At the r²SCAN+rVV10 level, the reaction OH* + NH3 → NH2* + H2O (surface group's replacement) on α-cristobalite SiO2(101) with 4.9 single silanols per nm² (1.63 nm² cell) shows an energy of the slab's highest occupied state with respect to vacuum after reaction and desorption of any gaseous byproduct of -7.40 eV, a position of the reacted slab's lowest empty electronic state relative to E_vac after release of any product gas of -1.38 eV and a Δμz per cell (z outward, surface after the step minus surface before, any gaseous product removed) of 0.23 e Å.